Simulation summary

compound & system & theory & remark & result \\
\hline
amorphous HfO$_2$ with 6.7×10¹⁴ OH/cm² & reaction O-H* + HfCl4 → O-HfCl3* + HCl at a full inhibitor layer of benzenethiol (bound by PhSH + OH* → C6H5S* + H2O; 4.2 per nm²), supercell area of 1.19 nm² & r2SCAN+rVV10 & not checked against measurements; from a constrained structure, not a true saddle; one patch of a glass that a learned potential made; other bonds change too & E$_{TS}$ − E(separated reactants) 1.38 eV; ΔE‡ (from the adsorbed state) 1.96 eV; shift of the transition-state energy by the inhibitor, inhibited less uninhibited surface, each at its best site 3.03 eV \\
O(ads) on Mo(321) & - & r2SCAN+rVV10//rev-vdW-DF2 & the same calculation in rev-vdW-DF2 missed its lab check & formation energy ΔE$_f$ with respect to gaseous H$_2$O and H$_2$ -1.94 eV \\
low quartz (SiO$_2$) & point defect Bi$_\text{Si}$ & HSE06 & a further charge may be stable; this method missed its lab check & q$_{max}$ (stable charge states) 1 e \\
amorphous form of InGaZnO$_4$ & In atom (bonded to 6 O; 3.18 Å from the defect) at interstitial H (charge -1; as a hydroxyl; nearest metals Ga at 2.6 Å, Zn at 2.6 Å, Zn at 2.8 Å, In at 2.9 Å and In at 3.1 Å) & r²SCAN & not checked against measurements; a learned potential made the glass; metals trap two of the electrons, and in HSE06 such forms are almost never as stable as charge +1; without the cell's charged background, about 0.2 eV higher per unit of positive charge; with the core hole its sign may differ & initial-state In 1s binding energy relative to the average for indium in the defect-free film -0.08 eV; ΔE$_B$(In 1s, initial state) with respect to the same site in the defect-free cell 0.00 eV \\